DFT results

InBi [P4/nmm] by PBE+SOC → density of states within about 0.4 eV of the Fermi energy 0.317 states/eV per atom
hexagonal Nb₂Zr₃HfN₆ [P-6m2], zirconium-site tin (site 1 of 2), 8.33% Sn substitution by r2SCAN+D3(BJ)-ATM → density of states within about 0.4 eV of the Fermi energy 0.320 states/eV per atom
monoclinic Mo₈V₂Ge₃Si₃ [C2], neutral molybdenum vacancy (13-fold site), 32-atom supercell by r2SCAN → density of states within about 0.4 eV of the Fermi energy 0.614 states/eV per atom
L12 GaFe₃, gallium-site zinc, 25% Zn substitution by r2SCAN → density of states within about 0.4 eV of the Fermi energy 0.452 states/eV per atom, DOS spin polarization near EF -52.52 %, net μ_spin per cell 29.2 μ_B, largest on-site spin moment 2.557 μ_B
Ti3AlO6 [R3], neutral Ti vacancy (site 3 of 3), 40-atom cell by PBEsol → density of states within about 0.4 eV of the Fermi energy 0.522 states/eV per atom
cubic AgAuTa₆ [Pm-3], silver-site cadmium, 1 of 4 replaced by PBEsol (remark: doubtful) → density of states within about 0.4 eV of the Fermi energy 1.104 states/eV per atom
cubic ordered Hf₀.₅Ti₀.₅W₂ [F-43m], tungsten-site niobium, 25% Nb substitution by RPBE+SOC → density of states within about 0.4 eV of the Fermi energy 0.663 states/eV per atom
hexagonal Ag2O [P-3m1] by r2SCAN → density of states within about 0.4 eV of the Fermi energy 0.541 states/eV per atom
rock salt yttrium monoarsenide, neutral native yttrium interstitial, 32-atom supercell by PBEsol → density of states within about 0.4 eV of the Fermi energy 0.214 states/eV per atom
PdSe2 [Pa-3] by PBE → density of states within about 0.4 eV of the Fermi energy 0.562 states/eV per atom
trigonal MoWC [P3m1] by PBEsol → density of states within about 0.4 eV of the Fermi energy 0.484 states/eV per atom
Mg2Ir5NiB2 [P4/mbm] by LDA → density of states within about 0.4 eV of the Fermi energy 0.625 states/eV per atom